DFT results

crystal, functional, remark, calculated E_Tauc [eV], n(633 nm)
Ta0.52La0.25Nb0.23O2.25 glass, r2SCAN with HSE06's shift, a learned potential made the glass, 4.52, 2.094
amorphous Si65Mg35 oxynitride with 30% N, r2SCAN with HSE06's shift, a learned potential made the glass, 5.44, 1.720